Computed values

r²SCAN gives an O vacancy with added F near the interface of monoclinic HfO2(001) on amorphous SiO2 (1.5 Å into the monoclinic HfO2 from interface 1) (remark: one site in one model; not checked against measurements) a binding energy (positive if bound) relative to interstitial F 3.4 Å into the monoclinic HfO2 (Fermi level at the CBM of monoclinic HfO2) of 2.11 eV.